{"compound": "gas-phase dissociative ionization e⁻ + HfEtCl → HfCl + C2H5⁺ + 2 e⁻", "method": "PBE0-D3(BJ)//ωB97X-D3(BJ)", "remark": "not checked against measurements; the spin-orbit correction may lower a closed shell slightly too much", "0 K thermochemical threshold energy [eV]": 11.02}
{"compound": "the gas-phase reaction NbF4(hmds) → NbF4 + hmds", "system": "hmds: bis(trimethylsilyl)amido", "method": "PBE0-D3(BJ)", "initial-state Nb-N bond length for the ligand that is lost [Å]": 1.905, "total Wiberg-Mayer bond order to the dissociating ligand": 1.20, "relaxed bond force constant k_relaxed for the bond that dissociates [N/m]": 387, "QTAIM charge of the leaving ligand in the reactant [e]": -0.30, "vertical bond dissociation energy, electronic energy only [kJ mol⁻¹]": 488}
{"compound": "SiO₂/Si₃N₄ stack", "system": "model's 24 Si atoms bonded to four O in the amorphous SiO2 in a stack", "method": "PBEsol on HSE06 geometries", "remark": "atoms' shifts narrowly missed their lab check; one small model of the interface; the frozen core made Si's shifts 12% too large in test molecules; includes this model's interface dipole", "mean initial-state Si 2p BE shift vs. the mean line inside the a-Si₃N₄ [eV]": 0.52, "lower end of the range of initial-state Si 2p binding energy shifts from the average line inside the amorphous Si₃N₄ [eV]": 0.12, "upper end of the range of initial-state Si 2p binding-energy shifts from the average line inside the a-Si₃N₄ [eV]": 0.94}
{"compound": "amorphous In-Ga-Zn oxide (In:Ga:Zn = 2:1:1)", "system": "O atom (bonded to 2 In and 1 Ga at 1.86 to 2.18 Å), defect-free, quenched sample 6", "method": "r2SCAN with semicore states", "remark": "such values missed their lab check; a learned potential made the glass", "¹⁷O quadrupolar coupling constant C_Q [MHz]": 4.96}
{"compound": "solid Mo(C4H6F3O)4O (C4H6F3O has SMILES CC(C)([O-])C(F)(F)F)", "system": "molecular crystal, space group P-1, hypothetical packing copied from the W analogue", "method": "rev-vdW-DF2", "remark": "this method missed its lab check on differences between like compounds; this functional's sublimation energies depend on the pseudopotentials", "vibrationless sublimation energy Δ_subE at 0 K [kJ mol⁻¹]": 125.2, "heat of sublimation at 298 K [kJ mol⁻¹]": 120.9, "negative of the intermolecular contribution to the lattice energy (−U_inter) [kJ mol⁻¹]": 130.9, "ΔE_intra (crystal conformation → relaxed gas-phase conformation) [kJ mol⁻¹]": -5.7}
{"compound": "ordered Sc₀.₁₂₅Al₀.₈₇₅N", "space_group": "Cm, No. 8", "system": "Fe on the Sc site, an ordered alloy", "method": "r2SCAN with HSE06 band edges", "remark": "this method missed its lab check on levels", "zero-phonon line (ZPL) for hole capture at q = -1 [eV]": 3.92, "Franck–Condon relaxation energy on hole trapping by the -1 charge state [eV]": 0.60, "average vibrational quantum for hole capture by a center of charge -1 [meV]": 85, "lower bound on the electron–phonon coupling strength (Huang–Rhys S) for hole capture at defect charge -1": 7.0, "classical hole capture barrier (q = -1) [eV]": 4.62, "spectral width of the emission at T = 300 K (h⁺ capture, initial q = -1) [eV]": 0.55}
{"compound": "fcc Rh(100) roughened by a compact island of about half a monolayer of its own atoms", "system": "116 Å² surface cell", "method": "r2SCAN + Boltzmann transport", "remark": "this method missed its lab check", "degree of diffuse electron scattering, 1 - p (0 when purely specular)": 0.830, "dρ/d(1/t) per surface in the thick-film limit [μΩ cm nm]": 5.52}
{"compound": "tetragonal (P42/nmc) ZrO2 with S on 6.25% of the anion sites", "system": "stress-free, Zr32O60S4 cell", "method": "PBEsol", "remark": "not checked against measurements; the tetragonal cell is distorted, and is tetragonal only on average", "shortest lattice parameter of the pseudocubic cell [Å]": 5.154, "intermediate pseudocubic lattice parameter [Å]": 5.173, "longest pseudocubic axis [Å]": 5.299}
{"compound": "amorphous InGaZnO4 of low density (5.53 g/cm³)", "system": "Ga atom (bonded to 4 O; 3.97 Å from the defect) at an O vacancy (charge 0; the missing O was bonded to 1 In, 1 Ga and 1 Zn; nearest metals Zn at 2.2 Å, In at 2.2 Å, Ga at 2.6 Å, Zn at 3.2 Å and Zn at 3.3 Å)", "method": "r2SCAN", "remark": "such values missed their lab check; a learned potential made the glass; it may ionize in a larger cell", "C_Q (e²qQ/h) of ⁷¹Ga [MHz]": 17.6, "electric field gradient asymmetry parameter": 0.66}
{"compound": "conversion of adsorbed CH₃C(C)CH₂ and adsorbed oxygen into adsorbed CH₃C(C)CH and adsorbed OH on W(110)", "method": "rev-vdW-DF2", "remark": "not checked against measurements", "reaction energy relative to isolated adsorbed species, without coadsorbate interactions [eV]": 0.73}
{"compound": "TiSi₂ (C54) (131) twin boundary", "system": "with a the shortest axis and c the longest", "method": "PBEsol + Landauer transport", "remark": "the same calculation in r2SCAN missed its lab check on pure metals' clean boundaries", "specific resistance (resistance × area) [fΩ m²]": 1.91, "mean electron reflection probability [%]": 54.4, "specific Landauer conductance (per unit area) [×10¹⁵ S/m²]": 0.2843}
{"compound": "cubic indium oxide", "system": "Ti on the In site, C2-symmetric In site, charge +1", "method": "PBEsol", "separation between the titanium atom and each of its 2 nearest oxygen atoms [Å]": 1.94, "stretching force constant between titanium and each of its 2 nearest oxygen atoms [eV/Å²]": 5.3, "Ti–O distance (3rd to 4th nearest O atoms) [Å]": 1.97, "spring constant for stretching between titanium and the 3rd to 4th closest oxygen atoms [eV/Å²]": 3.9, "distance from Ti to each of its 5th through 6th closest O neighbors [Å]": 2.16, "bond-stretching force constant k between Ti and its 5th through 6th closest O atoms [eV/Å²]": 0.4}
{"compound": "rearranged form of amorphous Si3N4 with F and NH, after replacing 1.7 N per nm² by 3 F each", "system": "1.16 nm² cell", "method": "r2SCAN+rVV10", "remark": "a rebuilt layer, which a real surface needn't reach; one patch of a glass that a learned potential made", "no. of broken back bonds (whole cell)": 2}
{"compound": "OH-terminated α-quartz SiO₂(0001) with 9.7 OH nm⁻² as geminal silanols", "system": "intact adsorbed HfCl4, coverage 0.70 per nm²", "method": "r2SCAN on r2SCAN+rVV10 geometries", "adsorbate-induced vacuum level shift relative to the adsorbate-free surface [eV]": 0.77}
{"compound": "ordered Si₀.₅Ge₀.₅", "space_group": "F4̄3m, No. 216", "system": "recoil event initiated on the germanium sublattice, bonded to 4 Si, 144-atom cell at 0 K, kicked along [0.75 0.4 1], 54° from pointing at a bonded neighbour, on a line that passes 1.3 Å from the Ge atom 3.7 Å ahead, one trajectory after a recoil of 24.8 eV", "method": "HSE06 on r2SCAN geometries", "remark": "not checked against measurements", "trajectory maximum of E_pot − E_pot(perfect crystal) [eV]": 19.28}
{"compound": "ordered Ge₀.₂₅Si₀.₇₅", "space_group": "P4̄m2, No. 115", "system": "Na on the Si site, an ordered alloy, on the 2g site with 2 Si + 2 Ge neighbours at a mean 2.38 Å", "method": "HSE06", "remark": "this method missed its lab check on levels", "PL band width W(300 K) for electron capture by the +1 state [eV]": 0.23}
{"compound": "the gas-phase dissociative electron attachment e⁻ + CF3COOH → CF2C(O)OH⁻ + F", "system": "parent molecule: trifluoroacetic acid", "method": "ωB97M-V//ωB97X-D3(BJ)", "remark": "not checked against measurements", "0 K thermochemical threshold energy [eV]": 3.30}
{"compound": "4-layer stack of MoSi2N4 in AbBcBbA BcCaCcB AbBcBbA BcCaCcB stacking", "system": "sites lettered from the bottom, anions in capitals", "method": "r2SCAN+rVV10", "remark": "not checked against measurements", "electrostatic potential offset of layer 2 relative to layer 1 (averaged over each layer's atoms, layers labelled from the bottom) [mV]": 129.6, "2D electron density gained by layer 2 from layer 1 beneath it [×10¹² cm⁻²]": -2.64, "electrostatic potential offset of layer 3 relative to layer 2 (averaged over each layer's atoms, layers labelled from the bottom) [mV]": -125.6, "2D electron density gained by layer 3 from layer 2 beneath it [×10¹² cm⁻²]": 2.67, "electrostatic potential offset of layer 4 relative to layer 3 (averaged over each layer's atoms, layers labelled from the bottom) [mV]": 122.9, "2D electron density gained by layer 4 from layer 3 beneath it [×10¹² cm⁻²]": -2.65}
{"compound": "the reaction AlHCl* → AlH* + Cl* on Ir(111)", "method": "RPBE//rev-vdW-DF2", "remark": "this method puts whole depositions too far uphill; a bond is so stretched that an adsorbate may be little more than its pieces", "reaction energy relative to isolated adsorbed species, without coadsorbate interactions [eV]": 1.46}
{"compound": "m-zirconia", "system": "vacancy-assisted diffusion of substitutional F on O sites, path: the lowest for long-range travel within one plane, charge +3", "method": "HSE06", "remark": "the pair may not be bound; not checked against measurements", "migration barrier [eV]": 1.35}
{"compound": "HCl adsorbed on bare amorphous HfO2", "system": "coverage 0.84 per nm², intact", "method": "r2SCAN+rVV10", "remark": "not checked against measurements; one small patch, and a learned potential made the glass; at best metastable, as a reacted form is lower in r2SCAN+rVV10", "binding energy to the surface (negative if bound) [eV]": -0.59}
{"compound": "gaseous GeH2(CO)", "system": "name: carbonyldihydridogermanium", "method": "ωB97M-V//ωB97X-D3(BJ)", "remark": "not checked against measurements", "vertical ionization energy [eV]": 9.04, "AIE [eV]": 8.50, "adiabatic electron affinity [eV]": 0.56, "anion VDE [eV]": 1.27}
{"compound": "Mo(NMe2)4 adsorbed on Ru(0001), with a full layer of H in fcc hollows", "system": "coverage 0.99 per nm², intact", "method": "r2SCAN+rVV10", "remark": "at best metastable, as a reacted form is lower in r2SCAN+rVV10", "smallest interatomic distance between non-bonded adsorbate H and surface Ru atoms [Å]": 2.98, "largest change in Mo–N bond distance upon adsorption [Å]": -0.028}
{"compound": "mono-H-terminated Si(111), one H per top-layer Si", "system": "etch step (*Si)GeCl3 + H(g) → *Si• + GeHCl3(g) (H• breaking the last Ge-Si back bond, from the Ge side), 1.15 nm² cell", "method": "r2SCAN+rVV10", "remark": "not checked against measurements; its electronic state is in doubt", "ΔE from separated reactants to adsorbed products, prior to desorption [eV]": -0.86, "energy change on desorption of the gaseous product [eV]": 0.31}